| compound | symmetry | case | method | remark | result |
|---|---|---|---|---|---|
| LaMnPb | P4/nmm | - | PBEsol | not the ground state | DOS near E$_{F}$ (about ±0.2 eV) 0.934 states/eV per atom; electron spin polarization in an energy window around E$_{F}$ -38.32 %; modulus of rigidity (Hill average) 19.52 GPa; isotropic Young's modulus in the Voigt–Reuss–Hill (VRH) scheme 52.89 GPa; elastic constant C$_{11}$ 107.1 GPa; elastic constant C$_{12}$ 36.14 GPa |
| AlHfZr$_{6}$ | P-6m2 | on the lattice of Ti6HfAl | r2SCAN | - | DOS near E$_{F}$ (about ±0.2 eV) 0.570 states/eV per atom |
| SnInZn$_{2}$Pd$_{4}$ | P4/mmm | - | LDA | - | DOS near E$_{F}$ (about ±0.2 eV) 0.365 states/eV per atom |
| TaHf$_{2}$Se$_{4}$Te$_{2}$ | P3m1 | +0.5% uniaxial strain along [1-100] | rVV10 | - | DOS near E$_{F}$ (about ±0.2 eV) 0.401 states/eV per atom; energy difference ΔE with respect to the unstrained lattice 0.151 meV/atom; uniaxial stress (+ tensile, − compressive) 0.388 GPa |
| SrAlPd2Ga | I-4m2 | on the lattice of SrMgPd2Ga | HSE06 | - | DOS near E$_{F}$ (about ±0.2 eV) 0.412 states/eV per atom |
| P$_{2}$Sb$_{2}$S$_{3}$ | R-3m | - | HSE06+D3(BJ) | - | DOS near E$_{F}$ (about ±0.2 eV) 0.165 states/eV per atom |
| ordered Zr$_{0.25}$Ti$_{0.75}$Au | P4mm | - | TM | - | DOS near E$_{F}$ (about ±0.2 eV) 0.548 states/eV per atom |
| Al$_{2}$CuCo | Fm-3m | - | optB88-vdW | - | DOS near E$_{F}$ (about ±0.2 eV) 0.534 states/eV per atom; average Fermi velocity 5.445 10⁵ m/s |
| ZnNb$_{2}$C | P6$_{3}$/mmc | -1% biaxial strain in the (10-10) plane | r2SCAN+rVV10 | - | DOS near E$_{F}$ (about ±0.2 eV) 0.328 states/eV per atom; energy difference ΔE with respect to the unstrained lattice 2.749 meV/atom; avg. in-plane stress (+ = tension) -3.128 GPa |
| Ti3Ir2NiAl3 | P-62m | - | HSE06 | - | DOS near E$_{F}$ (about ±0.2 eV) 0.099 states/eV per atom; modulus of rigidity (Hill average) 105.4 GPa; isotropic Young's modulus in the Voigt–Reuss–Hill (VRH) scheme 266.7 GPa; elastic constant C$_{11}$ 330.4 GPa; elastic constant C$_{12}$ 139.7 GPa; elastic constant C$_{13}$ 115.5 GPa |
| Heusler InCu$_{2}$Ti | - | - | HSE06 | - | DOS near E$_{F}$ (about ±0.2 eV) 0.377 states/eV per atom; average Fermi velocity 5.891 10⁵ m/s |
| ZnNiIrMo | I-4m2 | on the lattice of TaIrNiZn | PBEsol | - | DOS near E$_{F}$ (about ±0.2 eV) 0.887 states/eV per atom; average Fermi velocity 2.231 10⁵ m/s; highest spin magnetic moment among all atomic sites 0.000 Bohr magnetons; Drude ħω_p (rms average over x, y and z) 3.617 eV; ħω_p,ab 3.963 eV; bulk resistivity × MFP, directional mean 10.96 10⁻¹⁶ Ω m² |
| InCu$_{3}$Sb | P-6m2 | - | WC | - | DOS near E$_{F}$ (about ±0.2 eV) 0.397 states/eV per atom |
| SnNb3C2Ge2 | Pmm2 | - | PBEsol | - | DOS near E$_{F}$ (about ±0.2 eV) 0.624 states/eV per atom |
| AlAu$_{2}$Zn | P6$_{3}$/mmc | on the lattice of MgAu2Al | LDA | - | DOS near E$_{F}$ (about ±0.2 eV) 0.197 states/eV per atom |
| BaSrAg2Zn2 | P-3m1 | - | r2SCAN | doubtful | DOS near E$_{F}$ (about ±0.2 eV) 0.625 states/eV per atom |
| RuB | Immm | - | PBEsol | - | DOS near E$_{F}$ (about ±0.2 eV) 0.294 states/eV per atom; average Fermi velocity 6.438 10⁵ m/s; modulus of rigidity (Hill average) 158.2 GPa; isotropic Young's modulus in the Voigt–Reuss–Hill (VRH) scheme 406.3 GPa; ΔE relative to P-6m2 22.79 meV/atom; Voigt-Reuss-Hill Poisson ratio ν$_{VRH}$ 0.284 |
| CaRu2GeP | I4mm | - | HISS+SOC | - | DOS near E$_{F}$ (about ±0.2 eV) 0.330 states/eV per atom |
| SnAuNi | I4/mmm | +1.5% uniaxial strain along [100] | r2SCAN | - | DOS near E$_{F}$ (about ±0.2 eV) 0.646 states/eV per atom; energy difference ΔE with respect to the unstrained lattice 1.289 meV/atom; uniaxial stress (+ tensile, − compressive) 1.494 GPa |
| Ba2Li | I4/mcm | on the lattice of Ba2Zn | PBEsol | - | DOS near E$_{F}$ (about ±0.2 eV) 1.457 states/eV per atom; Drude ħω_p (rms average over x, y and z) 2.585 eV; ħω_p,ab 2.428 eV; c-axis Drude plasma frequency 2.873 eV; bulk resistivity × MFP, directional mean 19.02 10⁻¹⁶ Ω m²; ρ$_{0λ}$ within the basal plane 21.45 10⁻¹⁶ Ω m² |
| Ni3AgN | Pm-3m | +3% biaxial strain in the (001) plane, other dimensions held | LDA | - | DOS near E$_{F}$ (about ±0.2 eV) 1.074 states/eV per atom; highest spin magnetic moment among all atomic sites 0.000 Bohr magnetons |
| VTa$_{2}$Si$_{6}$ | C222 | - | OFR2 | - | DOS near E$_{F}$ (about ±0.2 eV) 0.378 states/eV per atom |
| Lu4C2SSe | P-6m2 | on the lattice of Sc4C2SSe | PBEsol | doubtful: the average over energy may be far from the value at the Fermi level itself, and can even change the other way | DOS near E$_{F}$ (about ±0.2 eV) 0.121 states/eV per atom |
| Au$_{3}$Nb | P4/nmm | - | PBEsol | - | DOS near E$_{F}$ (about ±0.2 eV) 0.725 states/eV per atom |